DFT results

AlB2N3 (Cm), +2% uniaxial strain along [001] by PBE -> min. optical phonon freq. at Γ (imag. as negative) 160.5 cm-1, average ε∞ 4.837
thallium potassium lead iodide (TlKPb2I6) (P4/mmm, #123), cell parameters taken from CsKPb2I6 by MACE-MPA-0 (machine-learned potential) -> min. optical phonon freq. at Γ (imag. as negative) -39.85 cm-1
cadmium antimonide (Cd3Sb2) (Pn-3m, #224) by PET-OMat-S (machine-learned potential) -> min. optical phonon freq. at Γ (imag. as negative) -37.80 cm-1
yttrium scandium indium nitride (Y2ScInN4) (Cm, #8), biaxial ε∥ = +2%, (001) plane by r2SCAN -> min. optical phonon freq. at Γ (imag. as negative) 90.96 cm-1, average ε∞ 8.347, polarization-averaged long-wavelength refractive index 2.889
CsKNiF6 (F-43m) by PET-OMAD-S+D3(BJ) (machine-learned potential) -> min. optical phonon freq. at Γ (imag. as negative) 73.41 cm-1
tungsten tin telluride (WSn3Te8) (P-6m2, #187) by optB88-vdW -> min. optical phonon freq. at Γ (imag. as negative) -29.69 cm-1
ruthenium cobalt nickel silicide (RuCoNiSi6) (P3m1, #156) by PET-OMat-S (machine-learned potential) -> min. optical phonon freq. at Γ (imag. as negative) 81.39 cm-1
TiSnSi2O8 (Cmmm, #65) by rigid-ion Morse (force field) -> min. optical phonon freq. at Γ (imag. as negative) -163.2 cm-1
SnSiO4 (Cmmm), +1% biaxial strain in the (010) plane by PBEsol -> min. optical phonon freq. at Γ (imag. as negative) 152.0 cm-1, average ε∞ 4.176, polarization-averaged long-wavelength refractive index 2.044
Ga3PAsSb (Imm2) by SevenNet-0 (machine-learned potential) -> min. optical phonon freq. at Γ (imag. as negative) 61.57 cm-1
yttrium tantalum oxide (YTaO4) (P21, #4) by MACE-MPA-0 (machine-learned potential) -> min. optical phonon freq. at Γ (imag. as negative) 97.89 cm-1
BiSbS3, freestanding sheet by MACE-MPA-0+D3(BJ) (machine-learned potential) -> min. optical phonon freq. at Γ (imag. as negative) 47.30 cm-1
intermetallic InSn (P63/mmc, #194), biaxial ε∥ = +1%, (11-20) plane by PBEsol -> min. optical phonon freq. at Γ (imag. as negative) 74.16 cm-1
molybdenum zirconium nitride (MoZrN2) (P-6m2, #187) by PET-OMAD-S (machine-learned potential) -> min. optical phonon freq. at Γ (imag. as negative) 150.1 cm-1
potassium lanthanum silicide (KLaSi4) (Pmmm, #47) by MACE-MPA-0 (machine-learned potential) -> min. optical phonon freq. at Γ (imag. as negative) -93.02 cm-1
zirconium niobium chromium nitride (ZrNbCrN3) (Imm2, #44) by SevenNet-0 (machine-learned potential) -> min. optical phonon freq. at Γ (imag. as negative) 111.6 cm-1
intermetallic Fe6PdSn4 (R-3m, #166) by PET-OMat-S (machine-learned potential) -> min. optical phonon freq. at Γ (imag. as negative) -62.39 cm-1
intermetallic RuNi (P4/mmm, #123) by PBE -> min. optical phonon freq. at Γ (imag. as negative) 175.4 cm-1
indium gallium sulfide (In3GaS4) (Cmmm, #65), cell parameters taken from In3GaSe4 by MACE-MPA-0 (machine-learned potential) -> min. optical phonon freq. at Γ (imag. as negative) -121.0 cm-1
Al2SeS, freestanding sheet by CHGNet 0.3.0 (machine-learned potential) -> min. optical phonon freq. at Γ (imag. as negative) 34.48 cm-1
lithium calcium gallium arsenide (LiCaGaAs2) (P3m1, #156), biaxial ε∥ = -3.6%, (0001) plane by SevenNet-l3i5+D3(BJ) (machine-learned potential) -> min. optical phonon freq. at Γ (imag. as negative) 81.21 cm-1
In3AgAs2Se2 (P-4m2, #115) by PET-OMAD-S (machine-learned potential) -> min. optical phonon freq. at Γ (imag. as negative) 37.41 cm-1
intermetallic GaAlBi2 (P-4m2, #115), cell parameters taken from GaAlSb2 by PBE+D3 -> min. optical phonon freq. at Γ (imag. as negative) -61.44 cm-1
aluminum sulfide (Al2S3) (R-3c, #167), biaxial ε∥ = -3%, (0001) plane by PBE -> min. optical phonon freq. at Γ (imag. as negative) 164.2 cm-1, average ε∞ 7.203